Q: What does ωB97M-V//PBE0-D3(BJ) give for the gas-phase reaction [MoH4]2 → 2 MoH4 (remark: not checked against measurements; spin-contaminated)?
A: The enthalpy change of dissociation at 298 K is 189.0 kJ mol⁻¹, the Gibbs free energy of reaction at 298 K and 1 bar is 149 kJ mol⁻¹, the Gibbs free energy of reaction at 500 K and 1 bar is 121 kJ mol⁻¹ and the Gibbs free energy of reaction at 700 K and 1 bar is 95 kJ mol⁻¹.

Q: What does PBE0-D3(BJ) give for the gas-phase reaction [CdI2]2 → 2 CdI2 (remark: not checked against measurements)?
A: The enthalpy change of dissociation at 298 K is 84.6 kJ mol⁻¹ and the entropy of reaction, ΔS_rxn (T = 298 K, P = 1 bar) is 134 J/(mol K).

Q: What does PBE0-D3(BJ) give for the gas-phase reaction [BMe2(SMe)]2 → 2 BMe2(SMe) (remark: not checked against measurements)?
A: The enthalpy change of dissociation at 298 K is 50.0 kJ mol⁻¹ and the entropy of reaction, ΔS_rxn (T = 298 K, P = 1 bar) is 229 J/(mol K).

Task: estimate the ωB97M(2)//PBE0-D3(BJ) result for the gas-phase reaction [InCl2Br]2 → 2 InCl2Br.
Answer: enthalpy change of dissociation at 298 K 126.4 kJ mol⁻¹

Task: estimate the r2SCAN-D4//PBE0-D3(BJ) result for the gas-phase reaction [GaH2(NH2)]2 → 2 GaH2(NH2) (remark: not checked against measurements).
Answer: enthalpy change of dissociation at 298 K 191.8 kJ mol⁻¹

Q: What does r2SCAN-D4//PBE0-D3(BJ) give for the gas-phase reaction [AlH3]2 → 2 AlH3 (remark: not checked against measurements)?
A: The enthalpy change of dissociation at 298 K is 159.4 kJ mol⁻¹.

Q: What does ωB97M-V//PBE0-D3(BJ) in PySCF give for the gas-phase reaction [In(NEtMe)]2 → 2 In(NEtMe) (remark: not checked against measurements)?
A: The enthalpy change of dissociation at 298 K is 117.7 kJ mol⁻¹.

Q: What does PBE0-D3(BJ) give for the gas-phase reaction [BCl2(NH2)]2 → 2 BCl2(NH2) (remark: not checked against measurements)?
A: The enthalpy change of dissociation at 298 K is 74.9 kJ mol⁻¹ and the entropy of reaction, ΔS_rxn (T = 298 K, P = 1 bar) is 204 J/(mol K).

Task: estimate the r2SCAN-D4//PBE0-D3(BJ) result for the gas-phase reaction [InH3]2 → 2 InH3 (remark: not checked against measurements).
Answer: enthalpy change of dissociation at 298 K 104.8 kJ mol⁻¹

Q: What does PBE0-D3(BJ) give for the gas-phase reaction [Zn(vinyl)2]2 → 2 Zn(vinyl)2 (remark: not checked against measurements; the dimer is a loose pair)?
A: The enthalpy change of dissociation at 298 K is 45.2 kJ mol⁻¹ and the entropy of reaction, ΔS_rxn (T = 298 K, P = 1 bar) is 182 J/(mol K).

Q: What does CCSD(T)//PBE0-D3(BJ) give for the gas-phase reaction [ZnH(OEt)]2 → 2 ZnH(OEt) (remark: not checked against measurements)?
A: The enthalpy change of dissociation at 298 K is 184.1 kJ mol⁻¹.

Q: What does ωB97M-V//PBE0-D3(BJ) give for the gas-phase reaction [In(NEt2)]2 → 2 In(NEt2) (remark: not checked against measurements)?
A: The enthalpy change of dissociation at 298 K is 107.8 kJ mol⁻¹, the Gibbs free energy of reaction at 298 K and 1 bar is 56 kJ mol⁻¹, the Gibbs free energy of reaction at 500 K and 1 bar is 18 kJ mol⁻¹ and the Gibbs free energy of reaction at 700 K and 1 bar is -19 kJ mol⁻¹.

Q: What does ωB97M(2)//PBE0-D3(BJ) give for the gas-phase reaction [ScF3]2 → 2 ScF3 (remark: not checked against measurements)?
A: The enthalpy change of dissociation at 298 K is 247.0 kJ mol⁻¹.

Task: estimate the ωB97M(2)//PBE0-D3(BJ) result for the gas-phase reaction [Al(iBu)3]2 → 2 Al(iBu)3.
Answer: enthalpy change of dissociation at 298 K 62.8 kJ mol⁻¹

Q: What does ωB97M-V//PBE0-D3(BJ) give for the gas-phase reaction [Zn(nPr)2]2 → 2 Zn(nPr)2 (remark: not checked against measurements; the dimer is a loose pair)?
A: The enthalpy change of dissociation at 298 K is 26.0 kJ mol⁻¹, the Gibbs free energy of reaction at 298 K and 1 bar is -27 kJ mol⁻¹, the Gibbs free energy of reaction at 500 K and 1 bar is -66 kJ mol⁻¹ and the Gibbs free energy of reaction at 700 K and 1 bar is -105 kJ mol⁻¹.

Task: estimate the r2SCAN-D4//PBE0-D3(BJ) result for the gas-phase reaction [Mg(OSiMe3)2]2 → 2 Mg(OSiMe3)2 (remark: not checked against measurements).
Answer: enthalpy change of dissociation at 298 K 279.5 kJ mol⁻¹